the gas-phase dissociative ionization e⁻ + InCl(NMe2)2 → In(NMe2)2⁺ + Cl + 2 e⁻ was studied in ωB97M-V//ωB97X-D3(BJ) (remark: not checked against measurements; a ground state's spin is unsure), where its thermochemical threshold Eth(0 K) equals 10.46 eV.
Calcium at an interstitial site in diamond cubic elemental silicon [Fd-3m, no. 227] (charge +1, spin 1/2, about C3v symmetry, nucleus: Si with 4 Si at 2.34 to 2.50 Å and 1 Ca at 2.83 Å, 2.83 Å from the atom with the most spin, mean of 3 alike) was studied in DD-PBE0 on HSE06 geometries (remark: probably depends on the cell's size), where its spin density integrated over the atom's Voronoi cell equals 0.042 electrons.
Within rev-vdW-DF2 on r2SCAN+rVV10 geometries, one NH3 molecule in amorphous SiO2 with one OH group to six Si (modelled as Si36O75H6) (at one cell's lowest site, centred 1.99 Å from the nearest atom of the undisturbed glass, closest contact N to H 1.57 Å) (remark: not checked against measurements; the glass is a bond-switching model) is found to have a solution energy (relative to the free gas, negative if bound) of -0.69 eV.
wurtzite AlN with Nd on 25% of the cation sites (stress-free, one quasi-random Al36Nd12N48 cell) was studied in r2SCAN+rVV10, where its √(C33^D/ρ) equals 7.87 km s⁻¹.